First-principles data

KNaCl2 (I41/amd)
functional: hybrid DFT (HSE06)
calculated direct band gap: 6.45 eV

Ag1 O3 Ta1 (R3̄c, no. 167)
functional: hybrid DFT (HSE06)
calculated direct band gap: 3.50 eV

H7 Li4 N3 (C2, no. 5)
functional: hybrid DFT (HSE06)
calculated direct band gap: 5.61 eV
crystal density: 1.02 g cm⁻³
energy relative to competing phases: 15 meV per atom

monoclinic Ag₃VO₄
functional: hybrid DFT (HSE06)
calculated direct band gap: 2.73 eV